First-principles data

With r²SCAN, we obtain for Cl4 F2 Sr1 Zn2 (space group C2/m, #12) an average high-frequency dielectric constant of 2.822 and a polarization-averaged long-wavelength refractive index of 1.680.

With r²SCAN, we obtain for Hf2 N1 Zn1 (space group P6<sub>3</sub>/mmc, #194) (at p = 1.5 GPa) a unit-cell parameter a of 3.212 Å, a c lattice constant of 13.77 Å, a calculated density of 11.78 g cm⁻³, a mean nearest-neighbour distance of 2.392 Å, a shortest Zn nearest-neighbour distance of 2.883 Å and a maximum distance from Zn to its first-shell neighbors of 3.212 Å.

Calculations on WCu4 (space group I4/mmm) with SG4 yield a formation energy from the elements of 0.2 eV atom⁻¹.

With r²SCAN, we obtain for In3 P2 Sb1 (space group P3m1, #156) a formation energy from the elements of -0.3 eV atom⁻¹.

Calculations on C3 Hf1 Si2 (space group Imm2, #44) with HSE yield a lowest Γ-point phonon frequency excluding acoustic modes (imaginary reported as negative) of 164.1 cm-1.

With GGA-PBEsol, we obtain for PbSi5C6 (space group P-4m2) (remark: without LO-TO splitting) an ω<sub>max</sub>(Γ) of 877 cm-1.

With SevenNet-0 (machine-learned potential), we obtain for Au1 Co1 Na2 O4 (space group Pm, #6) a volume of 15 Å³ per atom.

With r²SCAN, we obtain for Ga1 In1 N3 Sc1 (space group P3m1, #156) (+1.5% uniaxial strain parallel to [0001]) an E<sub>strain</sub> of 2.896 meV atom⁻¹ and a σ (uniaxial, tension positive) of 5.749 GPa.